First-principles data

- ordered GaAs0.8Sb0.2 (100) surface (Imm2, orthorhombic), film 8.1 angstroms in thickness: PBE0@PBE electron affinity 3.4 eV
- Pt-Rh compound Pt5Rh3 (I4/mmm, tetragonal), O_i^×, 32-atom simulation cell: GGA-PBE near-Fermi-level density of states (DOS, window half-width ≈ 0.4 eV) 1.444 states/eV per atom